Simulation summary

Ru (P63/mmc), atomic hydrogen adsorbed on the (0001) surface, H in a mid-terrace hcp site, bound to 3 terrace Ru atoms, one H per 8.1 Å of step, close-packed A step (square microfacet), unreconstructed vicinal (01-19) surface, alternating A and B steps, mean terrace width 10.5 Å / GGA-PBEsol / height h above the ideal (unrelaxed) terrace 1.02 angstrom / d_min(H-Ru) 1.88 angstrom
Cu (Fm-3m), tin impurity atom on the (111) facet, Sn adatom at an fcc hollow site on the terrace, unreconstructed vicinal (557) surface, A-type steps, terrace width 12.4 Å, one Sn per 7.6 Å of step length / GGA-PBEsol / height h above the ideal (unrelaxed) terrace 2.03 angstrom / d_min(Sn-Cu) 2.57 angstrom
Pt (Fm-3m), atomic oxygen adsorbed on the (111) surface, unreconstructed stepped (332) surface, 12.8 Å wide terraces, close-packed B steps with triangular microfacets, O adsorbed in fcc hollows at the terrace center every 8.3 Å parallel to the step, each bound to 3 terrace Pt / GGA-PBEsol / height h above the ideal (unrelaxed) terrace 1.20 angstrom / d_min(O-Pt) 2.02 angstrom